## (0001)-oriented trigonal YRu$_2$O$_6$ surface in P$\bar{3}$1m, #162
r²SCAN results
surface energy σ: 1.2 J/m2

## (111)-oriented tetragonal HoSe$_2$ surface in P4/nmm, #129
r2SCAN+rVV10 results
surface energy σ: 0.6 J/m2

## (001)-oriented triclinic SrCaPrSbO$_6$ surface in P$\bar{1}$, #2
r²SCAN results
surface energy σ: 1.1 J/m2

## (221)-oriented orthorhombic FeAl$_6$ surface in Cmcm, #63, spin-restricted
r²SCAN results
surface energy σ: 1.3 J/m2

## (105)-oriented tetragonal TaMo$_4$ surface in I4/mmm, #139
r²SCAN results
surface energy σ: 3.0 J/m2

## Ti3Nb2Mo in P21/m, (102) surface
r²SCAN results
surface energy σ: 2.2 J/m2

## (011)-oriented orthorhombic AgGaTeSe surface in I2$_1$2$_1$2$_1$, #24
r²SCAN results
surface energy σ: 0.3 J/m2

## (102)-oriented tetragonal MgBeTe$_2$ surface in I$\bar{4}$2d, #122
r²SCAN results
surface energy σ: 0.4 J/m2

## (310)-oriented tetragonal CaSnO$_3$ surface in I4/mcm, #140
r²SCAN results
remark: perhaps lowered by a distortion
surface energy σ: 1.4 J/m2

## CaY2Te4 in C2/m, (001) surface
r²SCAN results
surface energy σ: 0.4 J/m2

## (10$\bar{1}$0)-oriented hexagonal HoMn$_6$Sn$_6$ surface in P6/mmm, #191
r²SCAN results
surface energy σ: 0.9 J/m2

## (21$\bar{3}$1)-oriented hexagonal LiPd$_2$PtB surface in P$\bar{6}$2m, #189
r²SCAN results
surface energy σ: 1.6 J/m2